{"compound": "Sc3CoCu2", "space_group": "Cmmm", "system": "(010) surface, 20.2 Å film", "method": "r²SCAN", "near-Fermi-level density of states (DOS, window half-width ≈ 0.2 eV) [states/eV per atom]": 0.609, "spin polarization near the Fermi level [%]": 2.66, "largest on-site spin moment [μ_B]": 1.084}
{"compound": "delafossite PtCoO2", "system": "Al at the Pt position (Al_Pt), 1 in 7", "method": "r²SCAN+SOC", "substitutional energy [eV]": -2.83}
{"compound": "Ag2InNiF8", "space_group": "P2/m", "method": "PBEsol+DMFT", "maximum PM-phase persistent d-shell moment [μ_B]": 1.902, "max. instantaneous d moment [μ_B]": 1.928}
{"compound": "ZrRhPdAl", "space_group": "I-4m2", "system": "(100) surface, 6.2 Å film", "method": "GGA-PBEsol", "near-Fermi-level density of states (DOS, window half-width ≈ 0.2 eV) [states/eV per atom]": 0.701}